Compound	Space group	System	Theory	Result
ordered In0.1Ga0.1Al0.8N	No. 83	-	DFT-PBEsol	me* 0.38 mₑ
Bi7Sb	R3m	-	DFT-PBEsol	enthalpy of mixing ΔH_mix with respect to pure R-3m bismuth and R-3m antimony 1.944 meV/atom
V8Au	No. 139	(101) surface plane, 11.6 Å thick	DFT-r2SCAN	surface formation energy 2.68 J/m²
FeAl6	No. 63	manganese on the iron site (Mn_Fe), substitution level 1/4	DFT-PBEsol	electronic density of states near the Fermi level (within about 0.4 eV) 0.323 states/eV per atom
KRuO3	R-3m	-	DFT-r2SCAN	unit cell dimension a 5.361 angstrom; c-axis length 17.09 angstrom
TaPtAl	No. 216	(110) surface plane, 10.6 Å thick	HSE03	calculated band gap 0.00 eV
ScZn2	No. 189	neutral scandium-site vacancy (V_Sc), periodic cell with 27 atoms	DFT-r2SCAN	average nearest-neighbor outward relaxation at the defect site -0.106 angstrom; largest displacement magnitude among host-lattice atoms 0.352 angstrom
Ba2GaSe	No. 63	(001) surface plane, 4.5 Å thick	DFT-r2SCAN	calculated band gap 0.29 eV
Ge3Si2C	No. 156	(11-20) surface plane, 7.3 Å thick	DFT-PBEsol	electronic density of states near the Fermi level (within about 0.2 eV) 0.256 states/eV per atom
Hf2CSb	No. 166	(11-20) surface plane, 6.8 Å thick	rev-vdW-DF2	calculated band gap 0.00 eV
RuCoAl2	No. 25	neutral aluminum-site vacancy (V_Al) (next to 6 Al, 2 Co and 6 Ru), periodic cell with 24 atoms	DFT-r2SCAN	average nearest-neighbor outward relaxation at the defect site -0.027 angstrom; largest displacement magnitude among host-lattice atoms 0.094 angstrom
CoPt9Cu2	P4/mmm	neutral Pt vacancy (site 3 of 4), 48-atom cell, from the pure elements	SevenNet-l3i5 (machine-learned potential)	E_f 1.09 eV
Zr4PtIn2Ga	No. 139	-	DFT-r2SCAN	density 8.839 g/cm³; average nearest-neighbour interatomic distance 2.995 angstrom; unit cell dimension a 4.381 angstrom; c-axis length 33.64 angstrom; average distance d_avg from In to the 12 nearest atoms 3.102 angstrom; average distance d_avg from Ga to the 12 nearest atoms 3.066 angstrom
Pb2CdSn2S5	No. 12	neutral sulfur interstitial (S_i), 30-atom simulation cell, with respect to the elemental phases	PET-OMAD-S (machine-learned potential)	E_f 1.02 eV
ZnTe	No. 181	platinum on the zinc site (Pt_Zn), substitution level 1/12	DFT-r2SCAN	unit cell dimension a 4.275 angstrom; c-axis length 9.695 angstrom; avg. dopant–NN distance (4 neighbors) 2.659 angstrom; volume change per atom -0.964 %
LaNi2SnP	No. 129	(100) surface plane, 10.6 Å thick	vdW-DF-cx	work function Φ 3.57 eV